Simulation summary

bare W(110), reaction Hf(NMe2)4 → C8H23HfN4* + H* (by C-H scission; Hf(NMe2)4 = tetrakis(dimethylamido)hafnium) at a full inhibitor layer of aniline (bound by aniline → C6H6N* + ½ H2; 2.0 per nm²), less one molecule per cell,, 1.48 nm² cell | r²SCAN+rVV10 (remark: an unconfirmed saddle) | Bader charge of the reacting W atom at the transition state: 0.17 e | Bader charge of the reacting C atom at the transition state: 0.12 e | Bader charge of the reacting H atom at the transition state: -0.20 e